DFT results

When a loss peak (mostly the O-H stretch of hydrogen-bonded OH bonded to Ge) in the infrared difference spectrum (after less before, reacting groups only, field normal to the surface, 20 cm-1 line width) of the step Ge-O-H* + Hf(NMe2)4 → Ge-O-Hf(NMe2)3* + HNMe2 (earlier: GeCl4 binds at O-H and loses Cl as HCl, then H2O replaces the grafted group's Cl with OH, releasing HCl (three times)) on SiO2(101) (α-cristobalite, 4.9 single silanols/nm²) (1.6 nm² cell) is calculated with r²SCAN+rVV10 (remark: not checked against measurements; the product may have lower forms), the infrared (IR) absorption intensity lost per simulation cell, as for one line of the same height is 71 km/mol.